Simulation summary

At the transition-state theory on HSE06-D3(BJ)//r2SCAN+rVV10 with a CCSD(T) cluster correction level, the etch step (*Si)(*SiF)2SiF + H2O(g) → (*Si)(*SiF)SiF(OH) + *SiHF (H2O breaking the Si-Si chain bond) on F-covered Si(110) with one adatom bound to each topmost Si (A_cell = 1.25 nm²) (remark: r2SCAN+rVV10 missed its lab check on barriers) shows a log10 of the rate of crossing the barrier in s⁻¹ (from the gas at 1 Torr, per free site, 25 °C) of -46.9, a log10 of the rate of crossing the barrier in s⁻¹ (from the gas at 1 Torr, per free site, 250 °C) of -25.7, a log10 of the rate of crossing the barrier in s⁻¹ (from the gas at 1 Torr, per free site, 600 °C) of -14.2, a log10 of the rate constant of crossing the barrier in s⁻¹ (from the adsorbed state, 25 °C) of -41.6, a log10 of the rate constant of crossing the barrier in s⁻¹ (from the adsorbed state, 250 °C) of -18.6 and a log10 of the rate constant of crossing the barrier in s⁻¹ (from the adsorbed state, 600 °C) of -6.4.

According to r2SCAN, Ti(i) migration in NiSi [Pnma, No. 62] (short axis b, intermediate axis a, long axis c) has a Bader charge of Ti (at the transition state) of 1.23 e, a magnetic moment of Ti (at the transition state) of 0.0 μB, a relaxation volume (at the transition state) of 20.3 Å³, a shortest Ti-Ni distance (at the transition state) of 2.32 Å and a shortest Ti-Si distance (at the transition state) of 2.32 Å.

At the rev-vdW-DF2 level, an ordered monolayer of the carboxylic acid C13H23F3O2 (R-COOH → RCOO* + H*, R = 12,12,12-trifluorododecyl, H* on a surface anion) on bare monoclinic HfO2(-111) (2.29 molecules per nm², 1 per cell) (remark: this kind of calculation missed its lab check; such changes were mostly too negative) shows a change in work function on coating (the step in the vacuum level, with no band bending) of -1.16 eV.

According to r2SCAN+rVV10, an N atom (in C4H12NOSi; bonded to 2 C and Si; accepting an H bond from O) of the adsorbed product of the step O-SiMe2(NMe2)* + N2O → O-SiMe(NMe2)(OMe)* + N2 (earlier: SiMe2(NMe2)2 binds at O-H and loses NMe2 as HNMe2) on α-cristobalite SiO2(101) slab with single (Q3) silanols at a coverage of 4.9 nm⁻² (adsorbed at a surface density of 0.61 × 10¹⁴ per cm²) (remark: the product may have lower forms) has a shortest bond length N-C of 1.46 Å, a longest bond length N-C of 1.47 Å, a bond length N-Si of 1.73 Å, a hydrogen-bond length from H to its acceptor (accepted from O) of 1.69 Å and a height above the adsorbate-free surface's top heavy atom of 1.7 Å.